Simulation summary

At the r²SCAN+rVV10 on rev-vdW-DF2 geometries level, an ordered monolayer of the phosphonic acid C11H26NO3P (R-PO(OH)2 → RPO3H* + H*, R = 11-aminoundecyl, H* on a surface anion) on clean rutile TiO2 (110) surface (remark: not checked against measurements; sensitive to the slab's thickness; a small difference, which magnifies errors; at one density or more, protons moved, so the layer isn't quite the equation's product) shows an incremental reaction energy per added molecule (2.61 → 3.49 nm⁻², negative if exothermic) of -3.0 eV.
At the r²SCAN+rVV10 on rev-vdW-DF2 geometries level, an ordered monolayer of the phosphonic acid C12H11O3P (R-PO(OH)2 → RPO3H* + H*, R = biphenyl-4-yl, H* on a surface anion) on bare wurtzite ZnO(10-10) (remark: not checked against measurements; a small difference, which magnifies errors; at one density or more, protons moved, so the layer isn't quite the equation's product) shows an incremental reaction energy per added molecule (2.39 → 2.98 nm⁻², negative if exothermic) of -4.0 eV and an incremental reaction energy per added molecule (2.98 → 3.98 nm⁻², negative if exothermic) of -3.3 eV.
According to r²SCAN+rVV10 on rev-vdW-DF2 geometries, an ordered monolayer of the carboxylic acid C7H5F9O2 (R-COOH → RCOO* + ½ H2, R = 1H,1H,2H,2H-perfluorohexyl) on bare Ru(0001) surface (remark: not checked against measurements; a small difference, which magnifies errors) has an incremental reaction energy per added molecule (2.27 → 2.65 nm⁻², negative if exothermic) of -2.2 eV and an incremental reaction energy per added molecule (2.65 → 3.17 nm⁻², negative if exothermic) of -2.0 eV.